Simulation summary

formula  symmetry  case  theory  remark  result
cubic Ta₃Sr₄LiO₁₂  Im3̄m  -  LDA  doubtful: it includes the strain energy of another functional's geometry  E_f -3.3 eV atom⁻¹
monoclinic Zn₂Au₂LaLi  C2/m  -  SevenNet-l3i5 (machine-learned potential)  -  volume per atom 20 Å^3/atom
Sr2SiO4  Fddd  -  SevenNet-l3i5 (machine-learned potential)  -  volume per atom 16 Å^3/atom
Ta2W2S5Se3  P3m1  neutral Se vacancy (site 3 of 3), 36-atom cell  r2SCAN+D3(BJ)  -  mean density of states in a window of roughly ±0.4 eV centred on E_F 0.283 states/eV per atom
Sc3Zn2Ga  P4/mmm  neutral Sc-on-Zn antisite, 24-atom cell, from the pure elements  r2SCAN+D3(BJ)+SOC  doubtful: it includes the strain energy of another functional's geometry  formation energy 1.8 eV
cubic ReYbBa₂O₆  Fm3̄m  neutral ytterbium vacancy (V_Yb), 40-atom cell, chemical potentials of the pure elements  rev-vdW-DF2  doubtful: it includes the strain energy of another functional's geometry  formation energy 5.9 eV
tetragonal diiron boride  -  aluminum on the boron site (Al_B), on 1 of 8 sublattice sites  HSE06  doubtful  net spin magnetic moment per cell 41.47 μB
rhombohedral Ti₂MgCaO₆  R3  silver on the magnesium site (Ag_Mg), on 1 of 4 sublattice sites  PBEsol+SOC  -  net spin magnetic moment per cell 0.992 μB; maximum atom-resolved spin moment 0.385 μB; largest absolute orbital contribution to an atom's magnetic moment 0.074 μB